Simulation summary

β-TiAl2O5 (Cmcm, No. 63), Ca_Ti center, 1 in every 6 substituted
functional: r²SCAN
theoretical widest gap near the Fermi level: 3.032 eV
theoretical gap between filled and empty levels: 3.032 eV